DFT results

Within DD-PBE0 on HSE06 geometries, an Os-for-Ti substitution (Os<sub>Ti</sub>) in tetragonal strontium titanate (space group #140) (charge 0, spin 1, about C1 symmetry, nucleus: Os with 6 O at 1.93 to 2.00 Å, part of the defect and with the most spin) (remark: transition-metal guests' couplings missed their lab check; much of the isotropic part may be the PAW potential's error; the PAW potential made test molecules' isotropic parts too large; some of the distortion may be the host's own; the orbital term is left out, and may be large; the isotropic part lacks core polarization) is found to have an isotropic ¹⁸⁹Os hyperfine coupling a of -326 MHz.